DFT results

cubic YPb₃ (#221), r2SCAN-optimized geometry by r2SCAN + Boltzmann transport with a constant mean free path (remark: this method missed its lab check) -> ordinary Hall effect (OHE) coefficient at 295 K (weak field, negative for electrons) 1.77 ×10⁻¹⁰ m³/C
orthorhombic YPdSi (#59), at the r2SCAN equilibrium geometry, lattice constants ordered a < c < b by PBEsol + Boltzmann transport with a constant relaxation time (remark: the same calculation in r2SCAN missed its lab check on Hall coefficients for a constant mean free path; a component's sign depends on the scattering that is assumed; so anisotropic that a polycrystal's value can lie far from the mean) -> ordinary low-field Hall coefficient RH for B ∥ a at 295 K (negative for electrons) 3.55 ×10⁻¹⁰ m³/C, ordinary Hall coefficient for B ∥ b and ωcτ ≪ 1 at 295 K (RH < 0 for electrons) 14.4 ×10⁻¹⁰ m³/C, weak-field ordinary Hall constant at 295 K for a c-axis field (positive if hole-like) 3.75 ×10⁻¹⁰ m³/C, ordinary ⟨RH⟩ (295 K, B → 0, orientation average) 7.22 ×10⁻¹⁰ m³/C
hexagonal LaGaBi₂ (#191), r2SCAN-optimized geometry by PBEsol + Boltzmann transport with a constant mean free path (remark: the same calculation in r2SCAN missed its lab check; without dispersion, so weakly bound layers or chains may lie too far apart; a component's sign depends on the scattering that is assumed; so anisotropic that a polycrystal's value can lie far from the mean) -> ordinary low-field Hall coefficient RH for B ∥ a at 295 K (negative for electrons) -2.34 ×10⁻¹⁰ m³/C, weak-field ordinary Hall constant at 295 K for a c-axis field (positive if hole-like) 21.3 ×10⁻¹⁰ m³/C, ordinary ⟨RH⟩ (295 K, B → 0, orientation average) 5.53 ×10⁻¹⁰ m³/C
orthorhombic LuCu₂ (#74), r²SCAN geometry, a < b < c setting by HSE06 + Boltzmann transport with a constant relaxation time (remark: the same calculation in r2SCAN missed its lab check on Hall coefficients for a constant mean free path) -> ordinary low-field Hall coefficient RH for B ∥ a at 295 K (negative for electrons) -0.414 ×10⁻¹⁰ m³/C, ordinary Hall coefficient for B ∥ b and ωcτ ≪ 1 at 295 K (RH < 0 for electrons) 0.239 ×10⁻¹⁰ m³/C, weak-field ordinary Hall constant at 295 K for a c-axis field (positive if hole-like) 1.62 ×10⁻¹⁰ m³/C, ordinary ⟨RH⟩ (295 K, B → 0, orientation average) 0.483 ×10⁻¹⁰ m³/C
MgCu2-type SrAl2 (Fd-3m), r2SCAN structure by r2SCAN + SOC + Boltzmann transport with a constant mean free path (remark: the same calculation in r2SCAN missed its lab check) -> ordinary Hall effect (OHE) coefficient at 295 K (weak field, negative for electrons) 4.03 ×10⁻¹⁰ m³/C
tetragonal Hf₃Ge₂ (#127), r2SCAN-optimized geometry by r2SCAN + SOC + Boltzmann transport with a constant relaxation time (remark: the same calculation in r2SCAN missed its lab check on Hall coefficients for a constant mean free path; a component's sign depends on the scattering that is assumed) -> ordinary low-field Hall coefficient RH for B ∥ a at 295 K (negative for electrons) -0.135 ×10⁻¹⁰ m³/C, weak-field ordinary Hall constant at 295 K for a c-axis field (positive if hole-like) 3.48 ×10⁻¹⁰ m³/C, ordinary ⟨RH⟩ (295 K, B → 0, orientation average) 1.07 ×10⁻¹⁰ m³/C
L12 LaSn3 (Pm-3m), r2SCAN structure by LAK + Boltzmann transport with a constant mean free path (remark: the same calculation in r2SCAN missed its lab check) -> ordinary Hall effect (OHE) coefficient at 295 K (weak field, negative for electrons) -0.824 ×10⁻¹⁰ m³/C
Zr5Sn3P (P63/mcm), r2SCAN structure by HSE06 + Boltzmann transport with a constant mean free path (remark: the same calculation in r2SCAN missed its lab check; a component's sign depends on the scattering that is assumed) -> ordinary low-field Hall coefficient RH for B ∥ a at 295 K (negative for electrons) 8.53 ×10⁻¹⁰ m³/C, weak-field ordinary Hall constant at 295 K for a c-axis field (positive if hole-like) 0.609 ×10⁻¹⁰ m³/C, ordinary ⟨RH⟩ (295 K, B → 0, orientation average) 5.89 ×10⁻¹⁰ m³/C